Calculated properties

Task: estimate the transition-state theory on r²SCAN+rVV10 result for the reaction O-H* + Hf(MeCp)2Me(OMe) → O-Hf(MeCp)2Me* + MeOH (Hf(MeCp)2Me(OMe) = methoxo(methyl)bis(methylcyclopentadienyl)hafnium) at a full inhibitor layer of ethanol (bound by EtOH + OH* → C2H5O* + H2O; 5.9 per nm²) on amorphous HfO2 with 6.7×10¹⁴ OH/cm² (cell footprint 1.19 nm², gas pressure set to 10 Pa) (remark: not checked against measurements; a surface atom is drawn up, over an unknown barrier; an unconfirmed saddle; one patch of a glass that a learned potential made; the separated products may be too high; with estimated vibrations).
Answer: log10 of the net rate per site in s⁻¹, ignoring competing reactions (150 °C) -29.7, log10 of the net rate per site in s⁻¹, ignoring competing reactions (250 °C) -24.8 and log10 of the net rate per site in s⁻¹, ignoring competing reactions (350 °C) -21.4